Calculated properties

Task: estimate the PBEsol result for the (0001) surface of Ca3Sn (P63/mmc) (8.3 Å film).
Answer: electronic DOS in a window of about ±0.2 eV centered on the Fermi energy 0.561 states/eV per atom

Q: What does WC give for the (001) surface of NbNi2 (I4/mmm) (7.8 Å film)?
A: The electronic DOS in a window of about ±0.2 eV centered on the Fermi energy is 1.028 states/eV per atom.

Q: What does PBEsol give for a (001)-oriented film of Ge1 Mn1 Y1 (slab thickness of about 14 Å, indexed in the ordered cell, Y atoms nearest the surface replaced with Mg)?
A: The electronic DOS in a window of about ±0.2 eV centered on the Fermi energy is 0.761 states/eV per atom, the spin polarization P close to the Fermi level is -18.48 % and the maximum spin magnetic moment on a single atom is 2.060 Bohr magnetons.

Q: What does PBEsol give for the (100) surface of ZrMo4 (I4/m) (10.7 Å film)?
A: The electronic DOS in a window of about ±0.2 eV centered on the Fermi energy is 0.907 states/eV per atom.